Simulation summary

When Zr(NEtMe)4 adsorbed on bare Si(100), with buckled dimers (p(2×2)) (molecular adsorbate, areal density 0.42 nm⁻²) is calculated with RPBE-D3//r²SCAN+rVV10 (remark: the same calculation in r2SCAN+rVV10 missed its lab check; partly dissociated, with a bond stretched by over 18%), the adsorption energy (negative if bound) is -3.48 eV.
When polar orthorhombic (Pca21) HfO2 with Al on 12.5% of the cation sites and Nb on 12.5% of the cation sites (stress-free, one quasi-random Hf24Al4Nb4O64 cell, lowest unconstrained path found for polarization reversal in 32 formula units) is calculated with HSE06 on r²SCAN+rVV10 geometries (remark: not checked against measurements; the path passes a structure below both polar states; the saddle is unconfirmed), the switching barrier is 5.5 meV per formula unit.
When the band of the symmetric P-H stretch of PH2 bonded to Ge (one mode per cell) at the reacting site after the step PH3(g) → PH2* + H* (at two bonded surface atoms (bare Ge and bare Ge)) on otherwise H-covered Ge(110) (1.4 nm² cell) is calculated with PBEsol (remark: the product may have lower forms), the mean length of the stretching bonds is 1.438 Å.
When the reaction Si-O + H2 → Si-H + H-O of one molecule with one Si-O bond in borophosphosilicate glass with three B and two P to 14 Si (modelled as Si28B6P4O75) (lowest found in a search over such bonds) is calculated with PBE0-D3(BJ) on r²SCAN+rVV10 geometries (remark: barely checked against measurements; the glass is a bond-switching model; probably about 0.2 eV too low, to judge by coupled cluster on molecules; a higher saddle may lie on the way), the transition-state energy (relative to the free gas and the empty glass) is 1.61 eV.
We ran ωB97M-V//ωB97X-D3(BJ) on removal of one neutral NO fragment from the free Co(CO)$_{2}$(NO)(NH$_{3}$)⁻ ion to leave Co(CO)$_{2}$(NH$_{3}$)⁻ (remark: not checked against measurements; the double hybrid and the other functionals disagree; spin-contaminated; the ion is at best metastable) and found that its dissociation energy at 0 K is 1.96 eV.
When an extra Bi atom in organosilicate low-k glass (SiCOH) with one methyl group bonded to each Si (for q = 0, averaged over cells with only the lowest-energy site of each counted) is calculated with r²SCAN (remark: this method missed its lab check; the glass is a bond-switching model), the distance from Bi to its nearest atom is 2.54 Å.
When BHCl adsorbed on the Cu(111) surface is calculated with rev-vdW-DF2, the net Bader charge on the adsorbate is -0.22 e, the work function change on adsorption (one adsorbate per 0.9 nm²) is 0.08 eV and the highest harmonic wavenumber of the adsorbate is 1927 cm-1.
When a Ga atom (neighbours O at 1.79, 1.83, 1.89 and 1.95 Å; nearest metal Zn at 2.82 Å; 3.06 Å from the defect) at an O vacancy (charge +2; the missing O was bonded to 1 In and 2 Ga; nearest metals In at 2.3 Å, Ga at 2.5 Å, Zn at 2.9 Å, Ga at 3.1 Å and Ga at 3.5 Å) in low-density a-InGaZnO$_{4}$ (ρ = 5.53 g/cm³) is calculated with LAK ΔSCF on r²SCAN geometries (remark: not checked against measurements; a learned potential made the glass; without the cell's charged background, about 0.2 eV higher per unit of positive charge), the core-level Ga 2p binding-energy shift (relative to its element's mean in the defect-free film) is 0.50 eV.